Simulation summary

| crystal | case | method | lowest optical phonon at the zone centre (negative if imaginary) [cm⁻¹] |
|---|---|---|---|
| wurtzite SiGe | +3% biaxial strain in (0001), no Poisson relaxation | PET-OMat-S (machine-learned potential) | 74.89 |